compound; symmetry; case; functional; remark; result
BiKO6Sc2; R3, rhombohedral; at 8 GPa; vdW-DF2; -; average volume per atom 13.6 Å3/atom
AuCsMgTe2; Cmme, orthorhombic; -; r²SCAN; doubtful; hole effective mass (harmonic mean over directions) 0.684 mₑ
Ca2HgO3; R-3m, rhombohedral; -; GGA-PBEsol; -; "lowest zone-centre optic mode frequency (negative when imaginary) 94.28 cm-1; orientationally averaged electronic relative permittivity εr,∞ 4.308; lattice thermal conductivity at room temperature, averaged over x, y and z 8.456 W/(m K); phonon thermal conductivity perpendicular to the c-axis at room temperature 8.018 W/(m K); c-axis lattice thermal conductivity at room temperature 9.332 W/(m K); orientation-averaged phonon thermal conductivity at room temperature for isotopically pure material 8.564 W/(m K)"
As2BiSc3; P-3m1, trigonal; -; GGA-PBEsol; -; average volume per atom 21.7 Å3/atom
TiAgGa2; P4/mmm; -; HSE; -; "elastic modulus C13 82.44 GPa; elastic modulus C33 178.2 GPa; elastic modulus C44 57.64 GPa; Poisson's ratio (Voigt–Reuss–Hill average) 0.297; longitudinal acoustic velocity (polycrystalline average) 4.934 km s⁻¹; transverse elastic wave velocity in the polycrystal 2.652 km s⁻¹"
AlGeInTe3; P3m1, trigonal; -; r²SCAN; -; average volume per atom 28.2 Å3/atom
Ra2AsI; R-3m; -2% uniaxial strain along [11-20]; GGA-PBEsol; -; average volume per atom 43.6 Å3/atom
Al6BSb7; R3m, rhombohedral; -; optB86b-vdW; doubtful: it includes the strain energy of another functional's geometry; formation energy per atom 0.00 eV/atom
IrNiW2; Pmm2, orthorhombic; +3% strain applied along the [100] axis; r²SCAN; -; "first-shell W bond distance (max.) 2.816 Å; mean lateral strain ε_lat -0.756 %"
CuLa2Si; Pmmm, orthorhombic; -; MS-B86bl; -; average volume per atom 24.7 Å3/atom
Hf3NbPd8; Immm; -; DFT-LDA; doubtful: it includes the strain energy of another functional's geometry; formation energy per atom -0.72 eV/atom
C4Si3Ta; P3m1, trigonal; -; MS-PBEl; doubtful: it includes the strain energy of another functional's geometry; formation energy per atom -0.05 eV/atom
HS2Ta; R3m, rhombohedral; -; SCAN; -; calculated lowest direct band-gap energy E_dir 2.571 eV
CdCuO2; I-42d, tetragonal; -; r²SCAN; -; formation energy per atom -0.80 eV/atom
Ag2Au3Cu; C2/m, monoclinic; +1.5% strain applied along the [010] axis; GGA-PBEsol; -; average volume per atom 16.0 Å3/atom
Na2SrPbI6; R3; -; r2SCAN+D3(BJ); doubtful: it includes the strain energy of another functional's geometry; formation energy per atom -1.62 eV/atom